Simulation summary

compound	system	method	remark	result
restructured clean m-HfO2(001) after substituting 2 Cl for each of 5.7 O atoms per nm²	1.05 nm² cell	r2SCAN+rVV10	a rebuilt layer, which a real surface needn't reach	highest occupied level of the slab's upper half (relative to vacuum) -8.38 eV; lowest unoccupied level of the slab's upper half (relative to vacuum) -3.76 eV
restructured amorphous InGaZnO4 surface bearing OH groups following uptake of 5.2 HCl per nm²	1.16 nm² cell	r2SCAN+rVV10	a rebuilt layer, which a real surface needn't reach; one patch of a glass that a learned potential made	highest occupied level of the slab's upper half (relative to vacuum) -7.72 eV; lowest unoccupied level of the slab's upper half (relative to vacuum) -4.90 eV
hydroxylated bixbyite In2O3(111) [3.4 bridging OH nm⁻², 0.6 OH nm⁻² → F]	1.78 nm² cell	HSE06//r2SCAN+rVV10	-	highest occupied level of the slab's upper half (relative to vacuum) -6.68 eV; lowest unoccupied level of the slab's upper half (relative to vacuum) -3.95 eV
(2×1)-reconstructed Si(100) with one H on every dimer atom after H→F exchange of 6.8 per nm²	1.18 nm² cell	HSE06//r2SCAN+rVV10	r2SCAN+rVV10 missed its lab check on level shifts	highest occupied level of the slab's upper half (relative to vacuum) -7.08 eV; lowest unoccupied level of the slab's upper half (relative to vacuum) -5.41 eV
fluorinated MgO(111), with 13.1 bridging F per nm², after replacing 6.6 O per nm² by 2 F each	0.92 nm² cell	HSE06//r2SCAN+rVV10	a rebuilt layer, which a real surface needn't reach	highest occupied level of the slab's upper half (relative to vacuum) -9.48 eV; lowest unoccupied level of the slab's upper half (relative to vacuum) -2.61 eV
hydroxylated bixbyite Y2O3(111), with 3.1 bridging OH per nm², after adsorbing 3.1 HF per nm²	1.94 nm² cell	HSE06//r2SCAN+rVV10	a rebuilt layer, which a real surface needn't reach	highest occupied level of the slab's upper half (relative to vacuum) -5.87 eV; lowest unoccupied level of the slab's upper half (relative to vacuum) -1.01 eV
restructured amorphous SiO2 surface bearing OH groups following uptake of 4.1 HF per nm²	1.45 nm² cell	HSE06//r2SCAN+rVV10	a rebuilt layer, which a real surface needn't reach; one patch of a glass that a learned potential made	highest occupied level of the slab's upper half (relative to vacuum) -9.33 eV; lowest unoccupied level of the slab's upper half (relative to vacuum) -1.61 eV
Cl/Si0.5Ge0.5(100)-(2×1) (one Cl per dimer atom) + 0.8 O(ads) per nm²	1.23 nm² cell	r2SCAN+rVV10	a rebuilt layer, which a real surface needn't reach; one random arrangement of the alloy; this method missed its lab check on level shifts	highest occupied level of the slab's upper half (relative to vacuum) -6.33 eV; lowest unoccupied level of the slab's upper half (relative to vacuum) -4.88 eV
fluorinated w-ZnO(0001) slab (bridging F: 5.6 nm⁻²) with 0.9 HF nm⁻² adsorbed	1.08 nm² cell	HSE06//r2SCAN+rVV10	a rebuilt layer, which a real surface needn't reach; the polar slab has an unscreened field	highest occupied level of the slab's upper half (relative to vacuum) -7.42 eV; lowest unoccupied level of the slab's upper half (relative to vacuum) -4.49 eV
Br-substituted hydroxylated hexagonal La2O3(0001) (rearranged OH termination, 2.5 OH replaced per nm²)	1.20 nm² cell	HSE06//r2SCAN+rVV10	a rebuilt layer, which a real surface needn't reach	highest occupied level of the slab's upper half (relative to vacuum) -6.68 eV; lowest unoccupied level of the slab's upper half (relative to vacuum) -1.40 eV
AlN(0001) with every outermost Al singly capped (NH2:NH3 = 3:1), following NH2 → Br ligand exchange at 6.0 nm⁻²	1.00 nm² cell	HSE06//r2SCAN+rVV10	a rebuilt layer, which a real surface needn't reach; the polar slab has an unscreened field	highest occupied level of the slab's upper half (relative to vacuum) -6.69 eV
HBr-covered Ge(100), 0.8 molecules/nm² adsorbed on the clean p(2×2) buckled-dimer reconstruction	1.28 nm² cell	HSE06//r2SCAN+rVV10	r2SCAN+rVV10 missed its lab check on level shifts	highest occupied level of the slab's upper half (relative to vacuum) -5.36 eV; lowest unoccupied level of the slab's upper half (relative to vacuum) -4.53 eV
a rearranged form of amorphous Si3N4 with NH2 and NH, after replacing 3.4 NH2 per nm² by F	1.16 nm² cell	HSE06//r2SCAN+rVV10	one patch of a glass that a learned potential made	highest occupied level of the slab's upper half (relative to vacuum) -7.09 eV; lowest unoccupied level of the slab's upper half (relative to vacuum) -1.73 eV
clean m-ZrO2(-111)	1.33 nm² cell	r2SCAN+rVV10	-	highest occupied level of the slab's upper half (relative to vacuum) -6.86 eV; lowest unoccupied level of the slab's upper half (relative to vacuum) -2.73 eV
HCl-covered rutile SnO2(110) (2.3 HCl/nm², initially bare)	1.29 nm² cell	r2SCAN+rVV10	sensitive to the slab's thickness	highest occupied level of the slab's upper half (relative to vacuum) -8.07 eV; lowest unoccupied level of the slab's upper half (relative to vacuum) -5.74 eV
initially bare amorphous Al2O3, after adsorbing 0.9 HF per nm²	1.11 nm² cell	r2SCAN+rVV10	a rebuilt layer, which a real surface needn't reach; one patch of a glass that a learned potential made	highest occupied level of the slab's upper half (relative to vacuum) -7.44 eV; lowest unoccupied level of the slab's upper half (relative to vacuum) -3.02 eV